Compound, Symmetry, Theory, Remark, Heat of formation [eV per atom], experiment
Ca3Sn2Y3, Pmmm, PET-OMat-S (machine-learned potential), -, -0.37, -
GaGe2InTe5, P3m1, LDA, -, -0.15, -
Ce3Sn, Pm-3m, LDA, -, -0.35, -
BaO12P4Sr, P2/m, MACE-MPA-0+D3(BJ) (machine-learned potential), -, -2.50, -
L12 Fe3Pt, Pm-3m, PBEsol, -, -0.04, -
GeO4Si, P-6m2, LDA, -, -2.41, -
As2Ga4N3Sb3, Cm, r2SCAN, -, 0.07, -
monoclinic O3Y2, C2/m, PBE, -, -3.53, O3Y2 (Ia-3): formation enthalpy -1906.7 kJ/mol
AgF2Li, R-3m, PW91, doubtful: it includes the strain energy of another functional's geometry, -1.97, -
AgAlPt2W12, P2/m, LDA, doubtful: it includes the strain energy of another functional's geometry, 0.13, -
AgCrS2, R-3m, PBE, doubtful: it includes the strain energy of another functional's geometry, -0.55, -
Li7O6Ti, R3, SevenNet-0 (machine-learned potential), -, -2.07, -
Ti6BSi2, P-62m, PBE, -, -0.66, -
In3O6Sc, R3, PBE, -, -2.04, -
InLiMn2Te4, I-42m, PBEsol, doubtful: it includes the strain energy of another functional's geometry, -0.24, -
cubic LaTiO3, Pm-3m, PBE, -, -3.20, -